First-principles data

crystal	symmetry	system	method	remark	result
tetragonal UAsTe	P4/nmm	neutral U vacancy defect, periodic cell with 24 atoms	AM05	-	D(E) averaged from about 0.4 eV below to about 0.4 eV above E$_{F}$ 1.977 states/eV per atom; spin polarization P close to the Fermi level 79.31 %; total magnetic moment per cell 13.5 μ_B; maximum local spin moment 1.974 μ_B
tetragonal Hf$_{3}$TiN$_{4}$	P4/mmm	substitutional C impurity at the N site (next to 2 Hf and 4 Ti), site fraction 1/16	HSE06 hybrid DFT	-	D(E) averaged from about 0.4 eV below to about 0.4 eV above E$_{F}$ 0.275 states/eV per atom
rhombohedral Zr$_{2}$V$_{3}$W	R$\bar{3}$m	-	r2SCAN meta-GGA	-	D(E) averaged from about 0.4 eV below to about 0.4 eV above E$_{F}$ 1.359 states/eV per atom
trigonal NpH$_{3}$	P$\bar{3}$m1	substitutional Sr impurity at the Np site, site fraction 1/12	r2SCAN meta-GGA	-	D(E) averaged from about 0.4 eV below to about 0.4 eV above E$_{F}$ 0.348 states/eV per atom; spin polarization P close to the Fermi level 1.94 %; total magnetic moment per cell 4.557 μ_B; maximum local spin moment 3.722 μ_B
D019 Co3Pt	P63/mmc	neutral B interstitial, 24-atom cell	r2SCAN meta-GGA	-	D(E) averaged from about 0.4 eV below to about 0.4 eV above E$_{F}$ 0.691 states/eV per atom; spin polarization P close to the Fermi level -65.31 %; total magnetic moment per cell 34.75 μ_B; maximum local spin moment 1.985 μ_B
hexagonal LaCu$_{2}$Al$_{3}$	P6/mmm	substitutional Co impurity at the Cu site, site fraction 1/18	GGA-PBEsol	-	D(E) averaged from about 0.4 eV below to about 0.4 eV above E$_{F}$ 0.361 states/eV per atom
hexagonal SrAg$_{3}$Ga$_{2}$	P6/mmm	-	TM	-	D(E) averaged from about 0.4 eV below to about 0.4 eV above E$_{F}$ 0.458 states/eV per atom
orthorhombic TaTi$_{3}$C$_{4}$	Cmmm	neutral Ta vacancy defect, periodic cell with 48 atoms	r2SCAN+SOC	-	D(E) averaged from about 0.4 eV below to about 0.4 eV above E$_{F}$ 0.210 states/eV per atom
trigonal MgLaPt	P31m	neutral C in an interstitial position, periodic cell with 27 atoms	HSE12s	-	D(E) averaged from about 0.4 eV below to about 0.4 eV above E$_{F}$ 0.561 states/eV per atom
rhombohedral TaS$_{2}$	R$\bar{3}$m	substitutional Ru impurity at the Ta site, 25% Ru substitution	vdW-DF-cx	-	D(E) averaged from about 0.4 eV below to about 0.4 eV above E$_{F}$ 0.616 states/eV per atom; spin polarization P close to the Fermi level -4.26 %; total magnetic moment per cell 1.27 μ_B; maximum local spin moment 0.895 μ_B
cubic Cs$_{2}$PbPdCl$_{6}$	Fm$\bar{3}$m	-	SG4	-	D(E) averaged from about 0.4 eV below to about 0.4 eV above E$_{F}$ 0.364 states/eV per atom
orthorhombic Ba$_{2}$CuGeSi$_{2}$	Fmmm	neutral Si vacancy defect, periodic cell with 24 atoms	HSE06 hybrid DFT	-	D(E) averaged from about 0.4 eV below to about 0.4 eV above E$_{F}$ 0.326 states/eV per atom
tetragonal FeCu$_{4}$S$_{4}$	I$\bar{4}$2m	-	MS1	-	D(E) averaged from about 0.4 eV below to about 0.4 eV above E$_{F}$ 0.347 states/eV per atom; spin polarization P close to the Fermi level 66.20 %; maximum local spin moment 3.231 μ_B
hexagonal Ti$_{2}$Nb$_{2}$GaC$_{3}$	P6$_{3}$/mmc	substitutional Zr impurity at the Ti site, 25% Zr substitution	WC	-	D(E) averaged from about 0.4 eV below to about 0.4 eV above E$_{F}$ 0.454 states/eV per atom
tetragonal Ti$_{4}$Co	I4/m	substitutional Ir impurity at the Co site, site fraction 1/5	AM05	-	D(E) averaged from about 0.4 eV below to about 0.4 eV above E$_{F}$ 1.348 states/eV per atom
monoclinic Ba$_{2}$Ir$_{3}$O$_{8}$	C2/m	-	GGA-PBEsol	doubtful: the average over energy may be far from the value at the Fermi level itself, and can even change the other way	D(E) averaged from about 0.4 eV below to about 0.4 eV above E$_{F}$ 0.459 states/eV per atom
monoclinic Sc$_{5}$Te$_{8}$	C2/m	-	r2SCAN meta-GGA	-	D(E) averaged from about 0.4 eV below to about 0.4 eV above E$_{F}$ 0.285 states/eV per atom
trigonal Y$_{3}$NiIn$_{5}$	P31m	neutral In vacancy defect (12-fold site), periodic cell with 27 atoms	r2SCAN meta-GGA	-	D(E) averaged from about 0.4 eV below to about 0.4 eV above E$_{F}$ 0.412 states/eV per atom
Ti$_{2}$TlC MAX phase	-	substitutional Si impurity at the C site, site fraction 1/8	DFT-LDA	-	D(E) averaged from about 0.4 eV below to about 0.4 eV above E$_{F}$ 0.444 states/eV per atom
tetragonal YMnPt$_{6}$	P4/mmm	substitutional Fe impurity at the Pt site (next to 8 Pt and 4 Y), site fraction 1/24	HSE12	-	D(E) averaged from about 0.4 eV below to about 0.4 eV above E$_{F}$ 0.363 states/eV per atom; spin polarization P close to the Fermi level -16.42 %; total magnetic moment per cell 27.97 μ_B; maximum local spin moment 4.470 μ_B
tetragonal SrMg$_{4}$Ge$_{3}$	P4/mmm	neutral Mg vacancy defect, periodic cell with 32 atoms	HSE06 hybrid DFT	-	D(E) averaged from about 0.4 eV below to about 0.4 eV above E$_{F}$ 0.181 states/eV per atom
trigonal ZrPtSe$_{2}$Te$_{2}$	P$\bar{3}$m1	-	DFT-LDA	-	D(E) averaged from about 0.4 eV below to about 0.4 eV above E$_{F}$ 0.331 states/eV per atom
CaNbSi2O7	C2	-	r2SCAN+SOC	-	D(E) averaged from about 0.4 eV below to about 0.4 eV above E$_{F}$ 0.466 states/eV per atom
hexagonal CaIrO$_{3}$	P6$_{3}$22	-	r2SCAN+rVV10	-	D(E) averaged from about 0.4 eV below to about 0.4 eV above E$_{F}$ 0.450 states/eV per atom
MoPt2Si3	Pmc21	Sn substituting for Si (next to 1 Mo, 5 Pt and 2 Si), 1 in 12	r2SCAN+SOC	-	D(E) averaged from about 0.4 eV below to about 0.4 eV above E$_{F}$ 0.204 states/eV per atom
hexagonal RuIr$_{3}$	P6$_{3}$/mmc	substitutional Co impurity at the Ru site, site fraction 1/6	r2SCAN meta-GGA	-	D(E) averaged from about 0.4 eV below to about 0.4 eV above E$_{F}$ 1.045 states/eV per atom; spin polarization P close to the Fermi level -1.89 %; total magnetic moment per cell 3.034 μ_B; maximum local spin moment 2.151 μ_B
orthorhombic Ba$_{2}$La$_{2}$Co$_{4}$O$_{11}$	Pmmm	neutral Co vacancy defect (6-fold site), periodic cell with 38 atoms	GGA-PBEsol	-	D(E) averaged from about 0.4 eV below to about 0.4 eV above E$_{F}$ 0.639 states/eV per atom; spin polarization P close to the Fermi level -65.78 %; total magnetic moment per cell 13.25 μ_B; maximum local spin moment 1.738 μ_B
orthorhombic La$_{2}$Y$_{3}$Bi$_{4}$Sb	Imm2	-	r2SCAN meta-GGA	-	D(E) averaged from about 0.4 eV below to about 0.4 eV above E$_{F}$ 0.127 states/eV per atom; formation energy referenced to the Immm phases of La$_{5}$Bi$_{4}$Sb and Y$_{5}$Bi$_{4}$Sb 19.59 meV/atom
TaSi7C8	Cm	neutral Si-on-C antisite (site 2 of 8), 32-atom cell	MS0	-	D(E) averaged from about 0.4 eV below to about 0.4 eV above E$_{F}$ 0.100 states/eV per atom
orthorhombic La$_{3}$GeSe$_{2}$	Immm	neutral Se interstitial, periodic cell with 30 atoms	HSE06 hybrid DFT	-	D(E) averaged from about 0.4 eV below to about 0.4 eV above E$_{F}$ 0.267 states/eV per atom
trigonal RhAl$_{6}$Ge$_{2}$	P31m	neutral Ge vacancy defect, periodic cell with 54 atoms	r2SCAN meta-GGA	-	D(E) averaged from about 0.4 eV below to about 0.4 eV above E$_{F}$ 0.237 states/eV per atom
tetragonal MgLa$_{2}$Cu$_{4}$Si$_{3}$	P$\bar{4}$m2	-	HISS	-	D(E) averaged from about 0.4 eV below to about 0.4 eV above E$_{F}$ 0.327 states/eV per atom